## Nb2O5 (amorphous), reaction Nb-O + H2S → Nb-SH + H-O of one molecule with one Nb-O bond, for one representative 1.86 Å Nb–O bond, attacked Nb coordinated by 6 O, leaving O by 2 Nb, Nb–O–Nb angle 145°
rev-vdW-DF2 on r2SCAN+rVV10 geometries results
remark: the same calculation in r2SCAN+rVV10 missed its lab check on reaction energies; a learned potential made the glass; other bonds change too; the search is unsure in glasses with a metal; the molecule splits at another bond first
product-state energy with the free molecule plus empty glass as the zero of energy (negative = more stable): 0.45 eV

## SiHCl3* → SiHCl2* + Cl* on Br-precovered, Si-terminated tetragonal WSi2(112) (6.4 Br/nm²), surface cell area 1.24 nm²
RPBE//rev-vdW-DF2 results
remark: not checked against measurements; the surface itself rearranges; the layer rearranges into a higher form than its reference, and a lower one may exist; the layer has a lower arrangement that the search missed
reaction energy relative to isolated adsorbed species, without coadsorbate interactions: 1.64 eV

## InGaZnO4 (amorphous), reaction In-O + HCl → In-Cl + H-O of one molecule with one In-O bond, at one 2.12 Å bond chosen for a low-lying TS, where the attacked In has 6 O neighbors and the leaving O has 1 Zn and 2 In, at 116° and 138° to the bond
rev-vdW-DF2 on r2SCAN+rVV10 geometries results
remark: the same calculation in r2SCAN+rVV10 missed its lab check on reaction energies; a learned potential made the glass; other bonds change too; the search is unsure in glasses with a metal; the molecule falls apart with no barrier
product-state energy with the free molecule plus empty glass as the zero of energy (negative = more stable): 0.02 eV

## SiFN(CH3)2* → SiN(CH3)2* + F* on the Ni/Si-terminated NiSi(010) surface (lattice parameters b < a < c)
optB88-vdW//rev-vdW-DF2 results
remark: not checked against measurements
reaction energy relative to isolated adsorbed species, without coadsorbate interactions: 0.13 eV